formula  space group  method  result
ordered SnSe0.75S0.25  R-3m  r²SCAN+rVV10  shear modulus 17 GPa; Young's modulus 43 GPa
Sc3Hf11C13  R-3m  DFT (PBEsol)  net magnetic moment 0.0 μB/atom